Calculated properties

1. α-quartz SiO2 [P3221], Ge_Si-P_Si, charge 0, spin 1/2, about C1 symmetry, nucleus: O with 1 Si at 1.61 Å and 1 Ge at 1.83 Å, 1.83 Å from the atom with the most spin: HSE06 (remark: this charge is never the stable one; the sign means little, as η is near 1) ¹⁷O quadrupole coupling constant -4.37 MHz, electric field gradient asymmetry parameter 0.99
2. interstitial H in amorphous InGaZnO4 (cooled at 270 K/ps), 168-atom sample no. 6: HSE06 + transition-state theory with r2SCAN prefactors (remark: a learned potential made the glass; the activation energy is too high, to judge by measurements) Arrhenius E_a of defect diffusivity D, charge +1, 100–400 °C 1.29 eV, lg(D_0 / cm² s⁻¹), charge state +1, Arrhenius fit over 100–400 °C -2.0
3. a-In-Ga-O (cation ratio In:Ga = 3:1), 11 O atoms (those within 4 Å of the defect) at an O vacancy (charge 0; the missing O was bonded to 2 In and 2 Ga; nearest metals Ga at 1.8 Å, In at 1.9 Å, Ga at 2.2 Å, In at 2.7 Å and Ga at 3.3 Å): r2SCAN (remark: not checked against measurements; a learned potential made the glass; it may ionize in a larger cell) mean initial-state O 1s core-level shift (CLS) in binding energy vs. the same atoms without the defect -0.01 eV
4. water molecule taken up intact or as two OH groups by an amorphous oxide of indium, gallium and zinc in the atomic ratio 3:2:1, at a site beside a void where it rests at charge 0 as two hydroxyls, with O bonded to Zn at 2.08 Å, In at 2.13 Å, In at 2.25 Å, and O bonded to In at 2.13 Å, In at 2.46 Å, Fermi level at the conduction band minimum, against water vapour: r2SCAN (remark: a learned potential made the glass; not checked against measurements, and a related check on crystals missed; without dispersion; one site in one model) charged-state formation energy (q = 0) -0.63 eV
5. a 4-atom Pd cluster on Ta(110), lowest form found, unreacted with the surface: RPBE (remark: the same calculation in r2SCAN+rVV10 missed its lab check) per-atom dissociation energy of the supported cluster into isolated adatoms -0.01 eV, reaction energy for cluster(N) → cluster(N−1) + isolated adatom, all adsorbed 0.01 eV, E_b/n relative to isolated gas-phase atoms (positive = bound) 4.36 eV, E_frag (2 + 2 atoms, fragments adsorbed) 0.06 eV
6. bare rutile SnO2(110), ordered monolayer of the thiol C12H26S (R-SH → RS* + H*, R = dodecyl, H* on a surface anion), grafting density 4.66 molecules/nm², 2 per simulation cell: rev-vdW-DF2 (remark: not checked against measurements; sensitive to the slab's thickness; the slab's gap closes, so charge may pass between its sides) average reaction energy per adsorbate (uncoated surface and gas as reference, negative = favourable) -2.14 eV, reaction energy per unit area relative to the uncoated surface and gas-phase molecules (negative = favorable) -10.0 eV/nm²
7. (001)-oriented polar orthorhombic ZrO2 (space group Pca2_1) between short-circuited tantalum-terminated TaN(111) electrodes, 8 cation layers thick, TaN (NaCl structure) strained to the film's in-plane lattice, single-domain state, abrupt interfaces, polarization zero at cubic fluorite: PBEsol on r2SCAN+rVV10 geometries (remark: the same calculation in r2SCAN+rVV10 missed its lab check; an electrode reconstructed; includes any change in the interface's bonding) change in the interfacial barrier E_C − E_F on ferroelectric switching (P away from minus toward the electrode) -0.51 eV
8. RuSi [Pm-3m], W_Ru defect: PBEsol (remark: not checked against measurements) relative formation energy of W (most stable site = 0) under extreme Ru-rich conditions, at which a native defect forms at no energy cost 0.00 eV, relative formation energy of W (most stable site = 0) under extreme Si-rich conditions, at which a native defect forms at no energy cost 0.00 eV, ΔE_f relative to the most stable W site (midpoint chemical potentials) 0.00 eV
9. CH3CH(CH3)NCCH2 on Si-terminated CoSi2(111): rev-vdW-DF2 (remark: this method missed its lab check) adsorption energy, with more negative values meaning stronger binding -2.45 eV, formation energy referenced to gas-phase CH4, NH3 and H2 3.71 eV
10. zinc-blende GaAs [F-43m], Y on Ga's site, charge 0, atom: As with 3 Ga at 2.43 Å and 1 Y at 2.72 Å, 2.7 Å from the defect: r2SCAN ΔSCF (remark: such values missed their lab check; one k-point can split like atoms by about 0.3 eV) ΔBE(As 3d) vs. defect-free bulk -0.41 eV, initial-state As 3d binding-energy shift with respect to the pristine crystal -0.51 eV, screening contribution to the As 3d binding-energy shift with respect to the pristine crystal 0.10 eV
11. free-standing (010) slab of polar orthorhombic (Pca21) Hf0.5Zr0.5O2 with 8 cation layers, P_s along c, interleaved Hf and Zr atomic layers, double-sided H2O adsorption, 2 per side per 27 Å² cell: r2SCAN on r2SCAN+rVV10 geometries (remark: not checked against measurements; sensitive to the arrangement of H) magnitude of the vacuum potential step across the slab 0.00 eV
12. gaseous CCl2⁺, doublet, cation of: dichloromethylene: ωB97X-D3(BJ) harm. freq. (mode 1/3, ascending) 346 1/cm, harm. freq. (mode 2/3, ascending) 772 1/cm, harm. freq. (mode 3/3, ascending) 1272 1/cm
13. gas-phase ion-pair formation e⁻ + InMe2(OMe) → InMe(OMe)⁺ + CH3⁻ + e⁻: PBE0-D3(BJ)//ωB97X-D3(BJ) (remark: not checked against measurements) thermochemical onset at 0 K 9.18 eV
14. CH3C(N)NCO* fragmentation step giving CH3CN* + NCO* on an Cu(111) slab: harmonic transition-state theory on optB88-vdW//rev-vdW-DF2 (remark: the same calculation in rev-vdW-DF2 missed its lab check on barriers) log10 k_f(200 °C) in s⁻¹ 8.0, log10 k_f(300 °C) in s⁻¹ 8.9, log10 k_f(400 °C) in s⁻¹ 9.6, log10(k_rev/s⁻¹) at 300 °C, per site at unit coverages 5.7
15. one Mg atom on a free-standing trigonal-prismatic (1H) TaS2 monolayer lacking one S atom in the upper face and the S atom directly beneath it: rev-vdW-DF2 (remark: the same calculation in r2SCAN+rVV10 missed its lab check) binding energy at the global-minimum site with respect to the free atom, positive if bound 2.40 eV, transition-state energy for penetration relative to the free atom -0.11 eV, ΔE at the most stable site vs. bulk Mg -1.03 eV, energy change on moving one Mg atom from the bulk to the transition state for crossing the sheet 1.26 eV, most favourable site energy, adatom on the perfect sheet taken as zero 0.11 eV, energy of the penetration transition state referenced to the adatom on the pristine sheet 2.40 eV
16. P42/nmc-phase ZrO2 whose cation sites are 6.25% Y and whose O sites are 1.56% vacant, the vacancies compensating the dopant, ε_xx = ε_yy = -3% referred to the polar phase's (111) plane, this phase's own lowest-energy orientation, one SQS realization, Zr30Y2O63: r2SCAN+rVV10 (remark: the tetragonal cell is distorted, and is tetragonal only on average) density ρ 6.061 g/cc, effective frequency of the polar lattice vibrations 227 1/cm
17. AbbA CbA structure of the antiparallel (AP) bilayer with CdBr2 above InSe, site letters run upward, cations lowercase and anions uppercase, layers constrained to equal in-plane lattice constants: r2SCAN+rVV10 (remark: not checked against measurements) theoretical energy gap 1.99 eV
18. a-SiO2/a-InGaZnO4 stack, O vacancy with added H (charge +3; 1.8 Å into the amorphous InGaZnO4 from the interface; nearest its centre are H at 0.0 Å, O at 1.0 Å and O at 1.8 Å) in a stack: PBEsol on HSE06 geometries (remark: atoms' shifts narrowly missed their lab check; one small model of the interface; includes a wider rearrangement of the stack; atoms move off their sites; the passivant doesn't stay bonded at the defect) initial-state O 1s BE with the defect minus that without it, for one atom 1.0 Å from the defect center 2.04 eV, initial-state O 1s BE with the defect minus that without it, for one atom 1.8 Å from the defect center 1.12 eV, initial-state In 3d BE with the defect minus that without it, for one atom 2.6 Å from the defect center 1.68 eV, initial-state In 3d BE with the defect minus that without it, for one atom 2.7 Å from the defect center 1.23 eV, initial-state Ga 2p BE with the defect minus that without it, for one atom 2.7 Å from the defect center 0.64 eV, initial-state O 1s BE with the defect minus that without it, for one atom 2.7 Å from the defect center 0.52 eV
19. clean (001) surface of silicon with 2×1 periodicity, reaction GeH4(g) → GeH3* + H* (dissociative adsorption) at neighbouring atoms of two dimers in one row (bare Ge and bare Ge), 2.36 nm² surface cell: HSE06-D3(BJ)//r2SCAN+rVV10 (remark: r2SCAN+rVV10 missed its lab check on barriers; a state with two lone dangling bonds may have a lower, spin-polarized form) ΔE‡ (from the adsorbed state) 0.64 eV, apparent barrier referenced to separated reactants 0.16 eV, reverse activation energy 1.84 eV, E_a,overall (largest energy increase from any state to a later one) 0.64 eV
20. Al2Ti [Cmmm], randomly placed Al atoms on Ti sites, 6.2 per 100 lattice sites, or 19% of the Ti sites: PBEsol atomic RMSD from ideal lattice sites 0.07 Å, largest principal strain against the perfect crystal at equal volume (in any cell, uncertain by up to 2 points) 0.6 %
21. gaseous PH(OMe), name: hydrido(methoxo)phosphorus: ωB97M-V//ωB97X-D3(BJ) E(cation, optimized) − E(cation, neutral geometry) -0.31 eV, change in anion energy upon geometry optimization from the neutral structure -0.28 eV
22. amorphous TiO2 surface bearing 4.1 OH groups per nm², reaction O-H* + Ru(EtCp)2 → O-Ru(EtCp)* + EtCpH (Ru(EtCp)2 = bis(ethylcyclopentadienyl)ruthenium) at a full inhibitor layer of acetylacetone (enol) (bound by Hacac + OH* → C5H7O2* + H2O; 2.0 per nm²), less one molecule per cell,, 1.46 nm² supercell: ωB97M-V//r2SCAN+rVV10 (remark: not checked against measurements; one patch of a glass that a learned potential made) transition-state energy referenced to the reactants at infinite separation 1.82 eV, barrier height measured from the adsorbed state 2.91 eV, ΔE_rxn (separated reactants → adsorbed products) 0.52 eV, energy of the separated products relative to the separated reactants 1.50 eV
23. [Cd(C2H6O7P2)(H2O)4] dissolved in water, octahedral, singlet, ligand bound by 2 phosphoryl O, protonated at alcohol O and phosphoryl O ×2; ligand, in any protonation state: 1-hydroxyethane-1,1-diphosphonate: B3LYP-D4/C-PCM with no outer waters highest harmonic vibrational frequency 3825 1/cm
24. Nb [Im-3m], isolated [111] nanowire with a diameter of 1.24 nm, made, 19 atoms/cell: PBEsol on rescaled r2SCAN geometries (remark: functionals differ widely on its moments) N(E_F) 1.25 states/(eV atom)